Calculated properties

| compound | system | functional | remark | result |
|---|---|---|---|---|
| Ge(001)-(2×1):H surface, apart from the reacting sites | reaction SnCl4(g) → SnCl3* + Cl* (dissociative adsorption) at the two atoms of one dimer (bare Ge and bare Ge), surface supercell of 2.56 nm² | r2SCAN+rVV10 | - | zero-point vibrational contribution to the energy of reaction, with the separated reactants as the zero of energy and the product as the final state 0.02 eV |
| fluorinated α-Al$_2$O$_3$(1$\bar{1}$02) (8.2 nm⁻² terminal F, 8.2 nm⁻² bridging F) | etch step *AlF + HF(g) → *AlF-F + H (on 1 O), where F is shared with Al and Al (HF splitting its H-F bond), at a site with one Al that starts bonded to O at 1.83, O at 1.85, O at 1.88, O at 1.94, O at 2.00 and F at 1.93 Å, 1.22 nm² cell | r2SCAN+rVV10 | other bonds change too; the surface is metastable, as it has a lower form | zero-point energy difference, product minus isolated reactants 0.12 eV |